1. non-crystalline InGaZnO4 formed by cooling at 270 kelvin per picosecond, O atom (bonded to 3 In; 3.04 Å from the defect) at an O vacancy holding one H (charge -1; as H on metal; the missing O was bonded to 2 In and 1 Ga; nearest metals In at 1.8 Å, Ga at 2.1 Å, In at 2.4 Å, In at 3.5 Å and Ga at 3.5 Å): DFT (r2SCAN) (remark: such values missed their lab check; a learned potential made the glass; it may ionize in a larger cell; metals trap two of the electrons, and in HSE06 such forms are almost never as stable as charge +1) ¹⁷O quadrupole coupling C_Q (eQV_zz/h) 4.74 MHz, asymmetry parameter of the nuclear quadrupole interaction 0.40